crystal, space group, case, functional, remark, result
vanadium dioxide, #63, "(110)-oriented surface, film thickness 9.3 Å", WC, -, density of states N(E) averaged over approximately EF ± 0.2 eV 0.538 states/eV per atom; spin polarization near EF 100 %; maximum atom-resolved spin moment 1.355 μ_B
europium cadmium antimonide (EuCd2Sb2), #164, "(0001)-oriented surface, film thickness 14.9 Å", PBEsol+SOC, -, maximum atom-resolved spin moment 6.572 μ_B; largest magnitude of the atomic orbital moment μL 0.225 μ_B
lead telluride (PbTe3), #129, -, HSE, doubtful: it includes the strain energy of another functional's geometry, ΔEf -0.10 eV atom⁻¹
ordered BaSr0.5Ca0.5Bi, #115, -, r²SCAN, -, density of states N(E) averaged over approximately EF ± 0.4 eV 1.079 states/eV per atom; isotropic shear modulus μ (Hill approximation) 13.36 GPa; polycrystalline Young's modulus (Hill) 34.04 GPa; excess enthalpy over a mechanical mixture of P4/nmm BaCaBi and P4/nmm BaSrBi 7.271 meV/atom; ν_VRH 0.274; longitudinal wave speed cL in a polycrystal 2.793 km s⁻¹